Crystal; Space group; Case; Method; Remark; Result
CoPt5; P4/mmm; -; PBEsol+DMFT; -; "largest lasting moment of a d shell in the paramagnet 1.497 μB; largest instantaneous moment of a d shell 1.873 μB; mass enhancement of the quasiparticles 2.087"
FePd2Pt; P4/mmm; -; PBEsol+DMFT; -; "largest lasting moment of a d shell in the paramagnet 2.961 μB; largest instantaneous moment of a d shell 3.083 μB"
Ru2GeGa; P4/mmm; -; PBEsol+DMFT; -; "largest lasting moment of a d shell in the paramagnet 0.055 μB; largest instantaneous moment of a d shell 1.440 μB; mass enhancement of the quasiparticles 1.150"
Ti2Co2Ag; Immm; -; PBEsol+DMFT; -; "largest lasting moment of a d shell in the paramagnet 0.253 μB; largest instantaneous moment of a d shell 1.644 μB; mass enhancement of the quasiparticles 1.369"
RuB2; Pmmn; -; PBEsol+DMFT; -; "largest lasting moment of a d shell in the paramagnet 0.040 μB; largest instantaneous moment of a d shell 1.502 μB; mass enhancement of the quasiparticles 1.071"
Co4Al3Ge; P4/mmm; -; PBEsol+DMFT; -; "largest lasting moment of a d shell in the paramagnet 0.276 μB; largest instantaneous moment of a d shell 1.338 μB; mass enhancement of the quasiparticles 1.510"
Co3Si2; R-3m; -; PBEsol+DMFT; -; "largest lasting moment of a d shell in the paramagnet 0.233 μB; largest instantaneous moment of a d shell 1.387 μB; mass enhancement of the quasiparticles 1.488"
VCrPt4; Pmmm; +1.5% [010] uniaxial strain; PBEsol+DMFT; -; "largest lasting moment of a d shell in the paramagnet 2.689 μB; largest instantaneous moment of a d shell 3.210 μB"
VGaF6; R-3; on the lattice of NiGaF6; PBEsol+DMFT; -; "largest lasting moment of a d shell in the paramagnet 1.969 μB; largest instantaneous moment of a d shell 2.083 μB"
MnPd2In; Fm-3m; pressure: 10 GPa; PBEsol+DMFT; -; "largest lasting moment of a d shell in the paramagnet 3.931 μB; largest instantaneous moment of a d shell 4.018 μB"
CV2; P-3m1; +1% [0001] uniaxial strain; PBEsol+DMFT; -; "largest lasting moment of a d shell in the paramagnet 0.058 μB; largest instantaneous moment of a d shell 1.774 μB; mass enhancement of the quasiparticles 1.214"
La5Nb2O12; C2/m; -; PBEsol+DMFT; -; "largest lasting moment of a d shell in the paramagnet 0.211 μB; largest instantaneous moment of a d shell 1.413 μB; mass enhancement of the quasiparticles 1.358"
AuCrS2; R-3m; (10-10)-plane biaxial strain: +2%; PBEsol+DMFT; -; "largest lasting moment of a d shell in the paramagnet 3.136 μB; largest instantaneous moment of a d shell 3.342 μB"
TiAuAg2; I4/mmm; -; PBEsol+DMFT; -; "largest lasting moment of a d shell in the paramagnet 0.697 μB; largest instantaneous moment of a d shell 1.793 μB; mass enhancement of the quasiparticles 1.587"
LiFeCl6; P-1; using the LiRuCl6 cell parameters; PBEsol+DMFT; -; "largest lasting moment of a d shell in the paramagnet 3.170 μB; largest instantaneous moment of a d shell 3.403 μB"
Sc2IrNi3; R-3m; -; PBEsol+DMFT; -; "largest lasting moment of a d shell in the paramagnet 0.090 μB; largest instantaneous moment of a d shell 1.030 μB; mass enhancement of the quasiparticles 1.302"
Na2CoSnI6; R3; -; PBEsol+DMFT; doubtful: the run may have ended in a false, metastable or unconverged electronic or spin state; "largest lasting moment of a d shell in the paramagnet 2.966 μB; largest instantaneous moment of a d shell 2.980 μB"
RhGeO4; Cmmm; -1% uniaxial strain along [010]; PBEsol+DMFT; -; "largest lasting moment of a d shell in the paramagnet 0.425 μB; largest instantaneous moment of a d shell 1.356 μB; mass enhancement of the quasiparticles 1.641"
MnPt4; I4/m; -; PBEsol+DMFT; -; "largest lasting moment of a d shell in the paramagnet 3.929 μB; largest instantaneous moment of a d shell 4.037 μB"
CrGa; Cmcm; -; PBEsol+DMFT; -; "largest lasting moment of a d shell in the paramagnet 1.384 μB; largest instantaneous moment of a d shell 2.466 μB; mass enhancement of the quasiparticles 2.703"
Rb2MnI4; I4/mmm; ε_biax = -2.25% in the (001) plane, all other strains zero; PBEsol+DMFT; -; "largest lasting moment of a d shell in the paramagnet 4.847 μB; largest instantaneous moment of a d shell 4.862 μB"
Y2CoRu3P4; C222; (001)-plane biaxial strain: +2%; PBEsol+DMFT; -; "largest lasting moment of a d shell in the paramagnet 0.372 μB; largest instantaneous moment of a d shell 1.452 μB; mass enhancement of the quasiparticles 1.354"
Nb4CN; P-3m1; -; PBEsol+DMFT; -; "largest lasting moment of a d shell in the paramagnet 0.085 μB; largest instantaneous moment of a d shell 1.684 μB; mass enhancement of the quasiparticles 1.093"
HfTiSi; Fmmm; -; PBEsol+DMFT; -; "largest lasting moment of a d shell in the paramagnet 0.093 μB; largest instantaneous moment of a d shell 1.621 μB; mass enhancement of the quasiparticles 1.115"